Heusler HfPd2Sn in Fm-3m was studied in DFT (r2SCAN), where its density of states within about 0.2 eV of the Fermi level equals 0.373 states/eV per atom and its mean Fermi velocity equals 5.604 10⁵ m/s.

Al5P3As2 in R3m was studied in DFT (r2SCAN), where its mean electron effective mass equals 0.32 electron masses.

Rb4ZnSb2 in R-3m was studied in DFT (PBEsol), where its formation energy equals -0.40 eV per atom.

Within rMS-RPBEl, MgGa2S3Te in P1 is found to have a mean electron effective mass of 0.28 electron masses.

Within DFT (LDA), VPdSb in F-43m (at 2.5 GPa) is found to have a density of states within about 0.2 eV of the Fermi level of 1.121 states/eV per atom, a mean Fermi velocity of 1.340 10⁵ m/s, a spin polarisation near the Fermi level of 98.18 % and a largest spin moment on one atom of 1.837 μB.

Within MACE-MPA-0 (machine-learned potential), LN-type ZnSnO3 is found to have a formation energy of -1.68 eV per atom.

Sc2CSb in P63/mmc was studied in hybrid DFT (HSE06), where its density of states within about 0.2 eV of the Fermi level equals 0.236 states/eV per atom.

LaAgSb in P63/mmc was studied in DFT (PBEsol), where its formation energy equals -0.77 eV per atom.

TiSiC2 in Cm was studied in DFT (PBEsol), where its formation energy equals -0.08 eV per atom.

Co7Ag in Fm-3m was studied in EAM (force field), where its volume equals 12.1 Å³ per atom.

Hf3ZrO8 in Pm was studied in DFT (PBEsol), where its longitudinal speed of sound in a polycrystal equals 6.063 km/s, its transverse speed of sound in a polycrystal equals 3.121 km/s and its elastic Debye temperature equals 485.8 K.

WZrMo2S8 in P-6m2 was studied in HSEsol+SOC, where its density of states within about 0.4 eV of the Fermi level equals 0.106 states/eV per atom.

CdMnP in P4/nmm was studied in MACE-MPA-0 (machine-learned potential) (remark: doubtful: it relaxed to a cell whose proportions differ from the given one's by over 8%), where its volume equals 15.6 Å³ per atom.

SrPb3S4 in R-3m was studied in DFT (r2SCAN), where its volume equals 27.0 Å³ per atom.

Gd2In2Se5S in Cm was studied in HSE06+D3(BJ), where its net magnetic moment equals 1.40 μB per atom.

Within DFT (r2SCAN), Ir2Au in Fd-3m (keeping the Ni2Au lattice) is found to have a mean distance to the nearest neighbour of 2.511 Å and a mean distance from the Ir site to its 6 nearest neighbours of 2.374 Å.

Ca4AsSbO in I4mm was studied in DFT (PBEsol) (remark: without LO-TO splitting), where its highest zone-center phonon frequency equals 377 cm⁻¹.

YPd2Al3 in P6/mmm (keeping the YCu2Al3 lattice) was studied in DFT (r2SCAN), where its resistivity times mean free path, ρλ (along c) equals 11.89 10⁻¹⁶ Ω m².

Within hybrid DFT (HSE06), YAuSe2 in C2/m (remark: doubtful) is found to have a mean electron effective mass of 0.58 electron masses.

wurtzite InN ((10-10)-plane biaxial strain: -3%) was studied in DFT (r2SCAN), where its lattice constant c equals 5.556 Å, its density equals 7.071 g/cm³, its mean distance to the nearest neighbour equals 2.142 Å, its shortest distance from In to its first shell of neighbours equals 2.142 Å, its longest distance from In to its first shell of neighbours equals 2.149 Å and its strain normal to the (10-10) plane equals 2.801 %. When unstrained InN (P63mc) is measured, the density is 6.81 g/cm³ (298 K). When unstrained InN (wurtzite, P63mc) is measured, a = 3.544, c = 5.718 Å.

MnAlSn in Pnma was studied in DFT (PBEsol), where its volume equals 15.2 Å³ per atom.

Y2Si2S7 in C2/m was studied in DSH, where its calculated band gap equals 2.99 eV.

ZnCu3O4 in Pmm2 was studied in rVV10 (remark: doubtful), where its formation energy equals -0.82 eV per atom.

GaAl2As3 in C2221 (keeping the GaAl2P3 lattice) was studied in GW (G0W0@PBE), where its calculated smallest direct gap equals 1.650 eV.